{"formula": "CaCd2", "sg": "P63/mmc", "case": "r2SCAN structure", "xc": "LAK", "ρ₀λ product along a (constant mean free path approximation) [×10⁻¹⁶ Ω m²]": 19.3, "resistivity–mean free path product for transport along c, constant-λ approximation [×10⁻¹⁶ Ω m²]": 19.3, "ρλ product (constant mean free path, from the direction-averaged conductivity) [×10⁻¹⁶ Ω m²]": 19.3}
{"formula": "SrNi12B6", "sg": "R-3m", "case": "r2SCAN-optimized geometry", "xc": "DFT-PBEsol", "ρ₀λ product along a (constant mean free path approximation) [×10⁻¹⁶ Ω m²]": 14.3, "resistivity–mean free path product for transport along c, constant-λ approximation [×10⁻¹⁶ Ω m²]": 14.1, "ρλ product (constant mean free path, from the direction-averaged conductivity) [×10⁻¹⁶ Ω m²]": 14.2}
{"formula": "Pd3Be", "sg": "Cmcm", "case": "r2SCAN structure, axes a < c < b", "xc": "DFT-r2SCAN", "ρ₀λ product along a (constant mean free path approximation) [×10⁻¹⁶ Ω m²]": 9.55, "(ρ₀λ)_b, constant mean free path [×10⁻¹⁶ Ω m²]": 12.6, "resistivity–mean free path product for transport along c, constant-λ approximation [×10⁻¹⁶ Ω m²]": 14.9, "ρλ product (constant mean free path, from the direction-averaged conductivity) [×10⁻¹⁶ Ω m²]": 11.9}
{"formula": "Ni3Bi2Se2", "sg": "C2/m", "case": "r²SCAN geometry, cell setting with c < b < a", "xc": "DFT-HSE06", "ρλ product (constant mean free path, from the direction-averaged conductivity) [×10⁻¹⁶ Ω m²]": 22.3}
{"formula": "CaNi2Si2", "sg": "I4/mmm", "case": "r2SCAN structure", "xc": "DFT-r2SCAN", "ρ₀λ product along a (constant mean free path approximation) [×10⁻¹⁶ Ω m²]": 8.73, "resistivity–mean free path product for transport along c, constant-λ approximation [×10⁻¹⁶ Ω m²]": 11.3, "ρλ product (constant mean free path, from the direction-averaged conductivity) [×10⁻¹⁶ Ω m²]": 9.45}
{"formula": "MgIr2", "sg": "P63/mmc", "case": "r2SCAN structure", "xc": "DFT-r2SCAN", "ρ₀λ product along a (constant mean free path approximation) [×10⁻¹⁶ Ω m²]": 10.7, "resistivity–mean free path product for transport along c, constant-λ approximation [×10⁻¹⁶ Ω m²]": 11.4, "ρλ product (constant mean free path, from the direction-averaged conductivity) [×10⁻¹⁶ Ω m²]": 10.9}
{"formula": "BaCuSn2", "sg": "Cmcm", "case": "relaxed using the r2SCAN functional, c the shortest axis and b the longest", "xc": "DFT-PBEsol", "ρ₀λ product along a (constant mean free path approximation) [×10⁻¹⁶ Ω m²]": 16.4, "(ρ₀λ)_b, constant mean free path [×10⁻¹⁶ Ω m²]": 38.2, "resistivity–mean free path product for transport along c, constant-λ approximation [×10⁻¹⁶ Ω m²]": 14.7, "ρλ product (constant mean free path, from the direction-averaged conductivity) [×10⁻¹⁶ Ω m²]": 19.4}
{"formula": "B32 LiIn", "case": "r2SCAN-optimized geometry", "xc": "DFT-HSE06", "remark": "the lattice has imaginary phonons at 295 K in one or more functionals", "product of bulk resistivity and electron mean free path, ρ₀λ, for constant mean free path [×10⁻¹⁶ Ω m²]": 46.1}
{"formula": "marcasite-type cobalt diantimonide", "case": "relaxed using the r2SCAN functional, c the shortest axis and b the longest", "xc": "DFT-HSE06", "ρ₀λ product along a (constant mean free path approximation) [×10⁻¹⁶ Ω m²]": 39.7, "(ρ₀λ)_b, constant mean free path [×10⁻¹⁶ Ω m²]": 56.9, "resistivity–mean free path product for transport along c, constant-λ approximation [×10⁻¹⁶ Ω m²]": 12.8, "ρλ product (constant mean free path, from the direction-averaged conductivity) [×10⁻¹⁶ Ω m²]": 24.8}
{"formula": "Pt3Tl2", "sg": "P63/mmc", "case": "r2SCAN-optimized geometry", "xc": "r²SCAN+SOC", "ρ₀λ product along a (constant mean free path approximation) [×10⁻¹⁶ Ω m²]": 102, "resistivity–mean free path product for transport along c, constant-λ approximation [×10⁻¹⁶ Ω m²]": 104, "ρλ product (constant mean free path, from the direction-averaged conductivity) [×10⁻¹⁶ Ω m²]": 103}
{"formula": "SrCu2Si2", "sg": "I4/mmm", "xc": "LAK", "remark": "not checked against measurements", "ρ₀λ product along a (constant mean free path approximation) [×10⁻¹⁶ Ω m²]": 13.9, "resistivity–mean free path product for transport along c, constant-λ approximation [×10⁻¹⁶ Ω m²]": 10.5, "orientation-averaged ρ₀λ figure of merit in the constant-mean-free-path approximation [×10⁻¹⁶ Ω m²]": 12.6}
{"formula": "NiSb3", "sg": "Im-3", "case": "r2SCAN-optimized geometry", "xc": "r²SCAN+SOC", "product of bulk resistivity and electron mean free path, ρ₀λ, for constant mean free path [×10⁻¹⁶ Ω m²]": 17.9}